Calculations on C54 TiGe2 (Fddd) with PET-OMAD-S (machine-learned potential) yield a formation energy of -0.53 eV per atom.

With SevenNet-0+D3(BJ) (machine-learned potential), we obtain for ZrNF (#216) a formation energy of -2.29 eV per atom.

With MACE-MPA-0+D3(BJ) (machine-learned potential), we obtain for a sheet of BiSbSe3 (R3m) (1 layer) a formation energy of -0.31 eV per atom.

Calculations on CuCaP (#194) with DFT-PBEsol yield a formation energy of -0.90 eV per atom.

With rev-vdW-DF2, we obtain for W3ZrGeSi4 (Cm) a formation energy of -0.02 eV per atom.

Calculations on NbVO$_{4}$ (#31) with r2SCAN+rVV10 (remark: doubtful: it includes the strain energy of another functional's geometry) yield a formation energy of -2.85 eV per atom.

Calculations on GeBiSbTe4 (R3m) with DFT-PBEsol (remark: doubtful: it includes the strain energy of another functional's geometry) yield a formation energy of -0.14 eV per atom.

With MACE-MPA-0 (machine-learned potential), we obtain for TiZrSr$_{2}$O$_{6}$ (#87) a formation energy of -3.33 eV per atom.